Computed values

[r²SCAN+D3(BJ)-ATM] Sr3SiO5 (space group P4/ncc), H substituting for O (5-fold site), 1 in 20: total magnetic moment per cell = 1 μB, largest local magnetic moment (spin contribution) = 0.064 μB
[HLE16] AlSb (space group F-43m), Cu substituting for Al, 1 in 27 (remark: doubtful): total magnetic moment per cell = 1.976 μB, largest local magnetic moment (spin contribution) = 0.159 μB
[DFT (PBEsol)] CdZnSi2As4 (space group I-4), Au substituting for Zn, 1 in 8 (remark: doubtful): total magnetic moment per cell = 0.163 μB, largest local magnetic moment (spin contribution) = 0.020 μB
[r2SCAN meta-GGA] strontium peroxide (space group Cmcm), rubidium-on-strontium substitution, substituted fraction x = 1/12: total magnetic moment per cell = 1 μB, largest local magnetic moment (spin contribution) = 0.228 μB
[DFT (PBEsol)] 2H β-CuCNS, iron-on-copper substitution, substituted fraction x = 1/8: total magnetic moment per cell = 3 μB, largest local magnetic moment (spin contribution) = 2.478 μB
[DFT (PBEsol)] K3LaF6 (space group C2/m), titanium-on-lanthanum substitution, substituted fraction x = 1/4: total magnetic moment per cell = 1 μB, largest local magnetic moment (spin contribution) = 0.740 μB
[DFT-LDA] Cd4HgZn3Se8 (space group P3m1), antimony-on-selenium substitution (site 4 of 8), substituted fraction x = 1/24 (remark: doubtful: the moment doesn't fit the electron count, so bands are partly filled on this k-mesh): total magnetic moment per cell = 0.537 μB, largest local magnetic moment (spin contribution) = 0.248 μB
[HSE06 hybrid DFT] permingeatite (Cu3SbSe4), manganese-on-copper substitution (site 2 of 2), substituted fraction x = 1/12: total magnetic moment per cell = 4.986 μB, largest local magnetic moment (spin contribution) = 4.468 μB